First-principles data

trigonal Al5InP2As4 (P3m1), under uniaxial strain of +2% in the [1-100] direction, other dimensions fixed; DD-r²SCANH; computed smallest direct gap: 2.109 eV
cubic CmPt2 (Fd-3m); r2SCAN; net magnetic moment μ: 2.35 μB per atom
tetragonal Pt4Co4Ga (I4/mmm); PBEsol; transverse elastic wave velocity in the polycrystal: 2.532 km s⁻¹; elastic-constant Debye temperature T_D: 358.4 K
monoclinic CuAgSi4Sb6 (Cm); vdW-DF-cx; computed E_gap: 0.00 eV
cubic UPd4Sn (F-43m); MACE-MPA-0 (machine-learned potential); bulk modulus: 134 GPa
orthorhombic NiGaF5 (Immm); HSE06; computed E_gap: 5.49 eV
trigonal PbHg4S5 (P3m1); PET-OMAD-S (machine-learned potential) (remark: without LO-TO splitting); top zone-centre optical mode: 277 cm^-1
orthorhombic NiTaMo4 (Cmmm); EAM (force field); Hill-averaged shear modulus G_H: 97.13 GPa; E_Hill: 252.8 GPa; polycrystalline Poisson's ratio ν (Hill average): 0.301; v_L (polycrystal): 5.522 km s⁻¹; transverse elastic wave velocity in the polycrystal: 2.945 km s⁻¹; elastic-constant Debye temperature T_D: 393.6 K